[r2SCAN + T-matrix and Boltzmann transport] wurtzite ZnO (P6_3mc), Ru-on-Zn substitution, 1×10²⁰ cm⁻³ of defects in the +2 charge state, neglecting phonon-carrier scattering (remark: this method missed its lab check on dopants that give free carriers; the defect's scattering is probably a little low; the longest shear waves are probably too slow): mean phonon-defect scattering rate from the force-constant change alone (0.5 THz) = 0.13 ns⁻¹, mean phonon-defect scattering rate from the force-constant change alone (1 THz) = 3.7 ns⁻¹